We ran r²SCAN+rVV10 on the reaction PH2* + H* → PH* + H2(g) (elimination from an adsorbed fragment; the group's H leaves with the other site's H) at two neighbouring rebonded atoms at a step's foot (Si-PH2 and Si-H) on Si(001)-(2×1):H surface with SB steps of the rebonded type, bare only at the reaction site (periodic surface cell, 4.73 nm²) (remark: not checked against measurements; the saddle may be that of another motion) and found that its activation barrier is 2.39 eV.

We ran RPBE//r²SCAN+rVV10 on the reaction O-SiH2(NEt2)* + NH3 → O-SiH2(NH2)* + HNEt2 (co-reactant's ligand exchange; following O-H* + SiH2(NEt2)2 → O-SiH2(NEt2)* + HNEt2; the grafted Si is bonded to one O of the surface) on α-cristobalite SiO2(101) with 4.9 single silanols per nm² (1.63 nm² cell) (remark: r2SCAN+rVV10 missed its lab check on barriers; a higher saddle may lie on the way; the saddle covers only part of the step) and found that its E_a from the adsorbed state is 0.75 eV, its apparent barrier referenced to separated reactants is 0.63 eV, its reverse activation energy from the adsorbed products is 0.89 eV and its overall barrier height, largest energy difference between any state and a later, higher one, counting desorption is 0.75 eV.

We ran r²SCAN+rVV10 on the ligand transfer F* + GaCl3 → Cl* + GaFCl2, which hands Cl to a top Hf atom (originally bonded to 5 F and 3 O) on HfO₂(1̄11) (monoclinic, fluorinated surface, 18.3 F/nm²) (1.31 nm^2 surface supercell) (remark: this method missed its lab check on barriers; a higher saddle may lie on the way; other bonds change too; the starting site has a lower form; the surface is metastable, as it has a lower form) and found that its E_a from the adsorbed state is 0.71 eV, its energy of the TS referenced to the separated reactants is -0.29 eV, its reverse activation energy from the adsorbed products is 0.29 eV and its maximum energy climb along the path through desorption, from any state to a later one is 1.77 eV.

When the etch step (*N)2(*NH)Si(OH) + H2O(g) → (*N)2Si(OH)2···*NH2 (H2O adding across the Si-N back bond (to *NH)) on (0001)-oriented β-Si₃N₄ covered by NH₂ and NH species at respective areal densities of 6.0 and 6.0 per nm² (supercell cross-section 1.50 nm²) is calculated with r²SCAN+rVV10 (remark: this method missed its lab check on barriers), the E_a (from the adsorbed state) is 1.99 eV, the ΔE‡ measured from the separated reactants is 1.43 eV and the E_a (reverse) is 0.47 eV.

We ran r²SCAN+rVV10 on the reaction SiHCl3(g) → SiHCl2* + Cl* (dissociative adsorption) at the two atoms of one dimer (bare Si and bare Si) on otherwise H-covered Si0.5Ge0.5(001)-2×1 (2.46 nm² cell) (remark: this method missed its lab check on barriers; one random arrangement of the alloy) and found that its E_a from the adsorbed state is 0.26 eV, its apparent barrier referenced to separated reactants is -0.15 eV, its energy barrier of the reverse step is 2.29 eV and its overall activation energy, largest rise from any state to a later one is 0.26 eV.

When the reaction SiMe3(NMe2) → SiMe3* + NMe2* (SiMe3(NMe2) = (dimethylamino)trimethylsilane) on amorphous Al₂O₃ with 7.2×10¹⁴ OH/cm² (simulation cell cross-section 1.11 nm²) is calculated with rev-vdW-DF2//r²SCAN+rVV10 (remark: r2SCAN+rVV10 missed its lab check on barriers; one patch of a glass that a learned potential made; the slab has a lower form), the activation barrier relative to the adsorbed state is 1.33 eV and the transition-state energy referenced to the reactants at infinite separation is 0.29 eV.